DFT results

compound; case; method; remark; C_Q(¹⁷O) [MHz]
InGaZnO₄ in the amorphous state; "O atom (bonded to 3 In and 1 Ga; 3.05 Å from the defect) at an O vacancy holding one H (charge +1; as H on metal; the missing O was bonded to 1 In, 1 Ga and 1 Zn; nearest metals Ga at 2.0 Å, In at 2.3 Å, Zn at 2.5 Å, Ga at 2.8 Å and Ga at 3.2 Å)"; LAK on r2SCAN geometries; "such values missed their lab check; a learned potential made the glass"; 1.35